Pb2Nb3Ti3 (R32)
functional: PET-OMat-S (machine-learned potential)
single-crystal elastic constant C44: 35.60 GPa
Poisson's ratio (Voigt–Reuss–Hill average): 0.407
vL (polycrystal): 4.055 km s⁻¹
speed of sound (shear waves, polycrystal): 1.607 km s⁻¹
Debye temperature (elastic): 202.8 K

Rh8Fe2NbZrMg4 (I4/mmm)
functional: PET-OMat-S (machine-learned potential)
single-crystal elastic constant C44: 80.06 GPa
Poisson's ratio (Voigt–Reuss–Hill average): 0.313
vL (polycrystal): 5.443 km s⁻¹
speed of sound (shear waves, polycrystal): 2.839 km s⁻¹
Debye temperature (elastic): 382.7 K

Li2MnSiTe4 (I-42m), lattice parameters set to MgLi2SiTe4 values
functional: PET-OMat-S (machine-learned potential)
single-crystal elastic constant C44: 13.80 GPa
Poisson's ratio (Voigt–Reuss–Hill average): 0.288
vL (polycrystal): 3.169 km s⁻¹
speed of sound (shear waves, polycrystal): 1.730 km s⁻¹
Debye temperature (elastic): 183.2 K

ZrPo (P63/mmc)
functional: WC
single-crystal elastic constant C44: 63.20 GPa
Poisson's ratio (Voigt–Reuss–Hill average): 0.265
vL (polycrystal): 3.939 km s⁻¹
speed of sound (shear waves, polycrystal): 2.227 km s⁻¹
Debye temperature (elastic): 248.6 K

Al2Ga5As4P3 (R3m)
functional: PET-OMAD-S (machine-learned potential)
single-crystal elastic constant C44: 34.76 GPa
Poisson's ratio (Voigt–Reuss–Hill average): 0.264
empirical-model Hv: 5.990 GPa
vL (polycrystal): 5.328 km s⁻¹
speed of sound (shear waves, polycrystal): 3.016 km s⁻¹
Debye temperature (elastic): 358.4 K

LaIr2GeSi (I4mm)
functional: PET-OMat-S (machine-learned potential)
single-crystal elastic constant C44: 88.37 GPa
Poisson's ratio (Voigt–Reuss–Hill average): 0.237
vL (polycrystal): 4.678 km s⁻¹
speed of sound (shear waves, polycrystal): 2.745 km s⁻¹
Debye temperature (elastic): 343.4 K

ordered Mg0.6Hg0.2Zn0.2Te (R3m)
functional: PET-MAD-S 1.6 (machine-learned potential)
single-crystal elastic constant C44: 11.79 GPa
Poisson's ratio (Voigt–Reuss–Hill average): 0.336
vL (polycrystal): 3.385 km s⁻¹
speed of sound (shear waves, polycrystal): 1.683 km s⁻¹
Debye temperature (elastic): 175.3 K

Fe2CuAuO4 (P-6m2)
functional: SevenNet-l3i5 (machine-learned potential)
single-crystal elastic constant C44: 21.84 GPa
Poisson's ratio (Voigt–Reuss–Hill average): 0.371
vL (polycrystal): 5.086 km s⁻¹
speed of sound (shear waves, polycrystal): 2.300 km s⁻¹
Debye temperature (elastic): 334.3 K